Calculated properties

## La2Sb (I4/mmm, No. 139)
r²SCAN+rVV10 results
Im ε_inter at ħω = 0.5 eV: 41
Im ε_inter at ħω = 0.75 eV: 25
Im ε_inter at ħω = 1 eV: 22
Im ε_inter at ħω = 1.25 eV: 20
Im ε_inter at ħω = 1.5 eV: 15
Im ε_inter at ħω = 2 eV: 12

## Fe(CO3)(O2) (P1)
HSE results
calculated bandgap energy: 3.0 eV

## InCrVF6 (P312)
r²SCAN+U results
bulk elastic modulus: 40 GPa

## Ca2NAt (R-3m, No. 166)
r²SCAN results
Bader volume averaged over Ca sites: 14.1 Å^3
Bader volume averaged over N sites: 23.8 Å^3
Bader volume averaged over At sites: 43.4 Å^3

## BaSb2P (C2/m, No. 12)
r²SCAN+rVV10 results
46 component of the elastic stiffness tensor in Voigt notation: -7.3 GPa

## GdMg3 (Fm-3m, No. 225), 155Gd nuclear gamma resonance (NGR) spectrum
r²SCAN results
Gd Mössbauer isomer shift with respect to a source in SmPd3: 0.42 mm/s
Gd Mössbauer quadrupole coupling constant e²qQ: -0.94 mm/s
Vzz(Gd): -2.13 ×10²¹ V/m²
EFG asymmetry (Gd): 0.00

## Fr2CuH3 (C2/c, No. 15)
r²SCAN shifted to the HSE06 gap results
refractive index in the long-wavelength limit: 1.91
optical dielectric constant: 3.63
refractive index n (λ = 589 nm): 2.03
long-wavelength Δn: 0.023
589 nm birefringence: 0.030
photon energy hν at the 1 per micron onset of direct absorption: 2.58 eV

## SrCaPdAg (F-43m, No. 216)
r²SCAN results
Bader partial charge averaged over Sr sites: 1.29 e
Bader partial charge averaged over Ca sites: 1.34 e
Bader partial charge averaged over Pd sites: -1.52 e
Bader partial charge averaged over Ag sites: -1.11 e

## V2WCr (Immm, No. 71)
r²SCAN results
real permittivity ε′ at 633 nm: 1.4
absorptive part ε2 of the complex permittivity for 633 nm light: 26

## EuTeO4 (P2, No. 3)
r²SCAN results
Eu 5d contribution to N(EF) in states per eV per Eu atom: 0.017
Eu 4f contribution to N(EF) in states per eV per Eu atom: 3.83
Te 5s contribution to N(EF) in states per eV per Te atom: 0.073
Te 5p contribution to N(EF) in states per eV per Te atom: 0.023
O 2p contribution to N(EF) in states per eV per O atom: 0.077

## K2YPuS4 (P2/m)
r²SCAN+rVV10 results
distance between the nearest yttrium and sulfur atoms: 2.76 angstrom
distance between the nearest plutonium and sulfur atoms: 2.81 angstrom
distance between the nearest potassium and sulfur atoms: 3.16 angstrom

## Y2V4Al3N3 (C2/c, No. 15)
r²SCAN results
calculated bandgap energy: 0.0 eV